Crystal & Case & Method & Remark & Result \\
\hline
an isolated pair of neutral Zr and Lu atoms & lowest electronic state found, relative to the separate atoms & scalar-relativistic PBE0 & not checked against measurements & interaction energy at a separation of 1.4 Å 34.78 eV; interaction energy at a separation of 1.5 Å 21.89 eV; interaction energy at a separation of 1.6 Å 13.53 eV; interaction energy at a separation of 1.8 Å 4.327 eV; interaction energy at a separation of 2 Å 0.650 eV; interaction energy at a separation of 2.2 Å -0.831 eV \\
Mo–Bi pair (neutral atoms, isolated) & lowest-energy electronic solution found, vs. two non-interacting atoms & scalar-relativistic Hartree-Fock & not checked against measurements & interaction energy at a separation of 0.4 Å 7945.7 eV; interaction energy at a separation of 0.45 Å 5559.8 eV; interaction energy at a separation of 0.5 Å 4001.1 eV; interaction energy at a separation of 0.6 Å 2227.4 eV; interaction energy at a separation of 0.7 Å 1304.9 eV; interaction energy at a separation of 0.8 Å 780.0 eV \\
Pd–Ta pair (neutral atoms, isolated) & lowest-energy electronic solution found, vs. two non-interacting atoms & scalar-relativistic LDA & not checked against measurements; lacks spin-orbit coupling, which matters here & interaction energy at a separation of 1.8 Å -0.956 eV; interaction energy at a separation of 2 Å -3.668 eV; interaction energy at a separation of 2.2 Å -4.274 eV \\
F–Ta pair (neutral atoms, isolated) & lowest-energy electronic solution found, vs. two non-interacting atoms & scalar-relativistic r2SCAN & not checked against measurements & interaction energy at a separation of 0.2 Å 10263.5 eV; interaction energy at a separation of 0.25 Å 6285.5 eV; interaction energy at a separation of 0.3 Å 4063.4 eV; interaction energy at a separation of 0.35 Å 2696.9 eV; interaction energy at a separation of 0.4 Å 1850.8 eV; interaction energy at a separation of 0.45 Å 1311.6 eV \\